According to DFT-r2SCAN, GeBiSb3Se7 in P3m1 has a theoretical widest band gap in the vicinity of the Fermi level of 0.348 eV and a theoretical gap between the highest occupied and lowest unoccupied levels of 0.348 eV. At the DFT (LDA) level, the Cu2InAlSe4(11-20) surface in P-3m1 (5.9-Å-thick slab) (remark: doubtful: it includes the strain energy of another functional's geometry) shows a surface energy σ of 0.4 J/m2. According to PET-MAD-S 1.6 (machine-learned potential), AlGaP2 in P-4m2 has a mean atomic volume of 20 Å^3/atom. At the DFT-PBEsol level, Ga4Te3SSe2 in P1 shows a mean atomic volume of 27 Å^3/atom. At the AM05 level, a neutral N interstitial in PtZn2 in Fm-3m (24-atom cell) shows a mean density of states in a window of roughly ±0.4 eV centred on E_F of 0.304 states/eV per atom. According to HSE06@PBE, the MgCdO2(110) surface in P4/mmm (4.6-Å-thick slab) has a theoretical minimum direct band gap of 3.398 eV. At the PBEsol+D3(BJ) level, InGa2AlO6 in R3 shows a theoretical widest band gap in the vicinity of the Fermi level of 2.337 eV and a theoretical gap between the highest occupied and lowest unoccupied levels of 2.337 eV. According to DFT-PBE, a neutral Si vacancy in SiO2 in Ima2 (36-atom cell, Si-rich) (remark: doubtful) has an E_form of 15.9 eV. At the PBE+D3 level, the MgAu2Al(10-10) surface in P6_3/mmc (11.5-Å-thick slab) shows a mean density of states in a window of roughly ±0.2 eV centred on E_F of 0.347 states/eV per atom. According to DFT-r2SCAN, the zirconium sulfocarbide MAX phase(11-20) surface (8.5-Å-thick slab) has a mean density of states in a window of roughly ±0.2 eV centred on E_F of 0.454 states/eV per atom. At the HSE06@PBE level, the MgSnP2(110) surface in I-42d (6.3-Å-thick slab) shows a theoretical minimum direct band gap of 1.317 eV. According to DFT (LDA), the (010) surface of YScInN3 in Imm2 (7.0 Å film) (remark: doubtful: it includes the strain energy of another functional's geometry) has a surface energy σ of 1.2 J/m2.